PBEsol+DMFT predicts that MoO2I2 (C2/c) (at 2 GPa) has a largest paramagnetic-state d-shell local moment at long times of 0.083 μB, a max. d-shell μ_inst of 1.637 μB and an effective mass enhancement of 1.032.

DFT (PBEsol) predicts that Nb5Mo (Cmmm) (-3.6% uniaxial strain along [010]) has a density of states within about 0.2 eV of the Fermi energy of 1.152 states/eV per atom and an axial stress under uniaxial loading (tensile positive) of -2.838 GPa.

DFT (PBEsol) predicts that ordered Mg0.5Zn0.5Te (P-4m2) (4 + 4 superlattice) has a volume per atom of 30.5 Å^3/atom.

HSE06 hybrid DFT predicts that ordered Sn0.375Ge0.25Si0.375 (P3m1) has a formation enthalpy of 0.19 eV/atom.

r2SCAN meta-GGA predicts that EuAgSeF (P4/nmm) (+3% uniaxial strain along [110], other dimensions held) (remark: without LO-TO splitting) has a highest-frequency Γ mode without LO–TO splitting of 274 cm^-1.

r2SCAN meta-GGA gives AgCuCdSnS4 (I-4) a harmonic mean of the directional hole effective masses of 0.238 m0.

DFT-LDA gives Y2RhAuAl4 (Amm2) a density of states within about 0.2 eV of the Fermi energy of 0.437 states/eV per atom.

HSE06 hybrid DFT gives PdNiAuIn (Pmmm) a volume per atom of 15.6 Å^3/atom.